| Crystal | Symmetry | Method | Theoretical direct gap E_g,dir [eV] |
|---|---|---|---|
| Mo2S3Te | C2/m | HSE06+D3 | 1.829 |